Simulation summary

| Crystal | Space group | Method | Average frequency-normalised phonon linewidth at 300 K (Boltzmann transport, r2SCAN) [%] |
|---|---|---|---|
| monoclinic Ag<sub>3</sub>VO<sub>4</sub> | C2/c, no. 15 | Boltzmann equation in r²SCAN | 10.48 |